DFT-HSE06 gives AsCrSe₄ (C2/m) (spins parallel) a net spin moment of 0.35 μB/atom.
DFT-HSE06 predicts that Cl₆GeMn₂ (C2/m) (spins up-down-up-down) has a net spin moment of 0.00 μB/atom.
DFT-r2SCAN predicts that the Ru-Ni-Cu compound RuNi₅Cu₂ (P6̄m2) has a net spin moment of 0.57 μB/atom.
DFT-HSE06 predicts that ClCs₂CuI₅Mn (Fmm2) (spins up-up-down) has a net spin moment of 0.13 μB/atom.
DFT-r2SCAN predicts that Na2UBr6 (Fm-3m) has a net spin moment of 0.22 μB/atom.
r²SCAN+rVV10 predicts that molybdenum tin telluride (MoSnTe₄) (Cmc2₁) has a net spin moment of 0.19 μB/atom.
MS-PBEl predicts that MnAl (P4/mmm) (-2.25% uniaxial strain along [001]) has a net spin moment of 1.24 μB/atom.
DFT-r2SCAN predicts that the Zr-Ir-Co compound Zr₆IrCo (I4/mmm) has a net spin moment of 0.17 μB/atom.